## RhNiCu3Al5 in P4mm, No. 99, (100) plane strained biaxially by -1%
HSEsol results
V/N: 13 A^3/atom